Computed values

compound  system  method  remark  result
dimerized Si(100) (2×1) with a single F chemisorbed on every dimer atom  one impact of a neutral 25 eV Ne atom, normal incidence, aim point 0.1 Å from the highest-lying Si, line–atom distances 0.59 Å (F, 1.5 Å above top) and 0.10 Å (Si, at top), 0 K slab, depth = distance below the highest host atom, negative when above  r2SCAN molecular dynamics  one trajectory, not a mean  instantaneous separation r between the projectile and its nearest neighbour at 32.2 fs 1.75 Å; instantaneous separation r between the projectile and its nearest neighbour at 48 fs 2.05 Å; instantaneous separation r between the projectile and its nearest neighbour at 81 fs 2.34 Å; instantaneous separation r between the projectile and its nearest neighbour at 97.9 fs 2.14 Å; instantaneous separation r between the projectile and its nearest neighbour at 119.4 fs 2.22 Å; instantaneous separation r between the projectile and its nearest neighbour at 158.4 fs 3.05 Å
clean Mo(110)  one impact of a neutral 25 eV Kr atom, normal impact on a slab at 0 K, aimed 0.1 Å away from the topmost Mo, with a top Mo atom 0.10 Å off the incident axis and another Mo, 2.1 Å deep, 1.47 Å off it, signed depth from the topmost host atom, negative outward  r2SCAN molecular dynamics  one trajectory, not a mean  instantaneous separation r between the projectile and its nearest neighbour at 1.3 fs 4.30 Å; instantaneous separation r between the projectile and its nearest neighbour at 9.8 fs 3.65 Å; instantaneous separation r between the projectile and its nearest neighbour at 18.4 fs 3.00 Å; instantaneous separation r between the projectile and its nearest neighbour at 27 fs 2.35 Å; instantaneous separation r between the projectile and its nearest neighbour at 36.4 fs 1.77 Å; instantaneous separation r between the projectile and its nearest neighbour at 41 fs 1.69 Å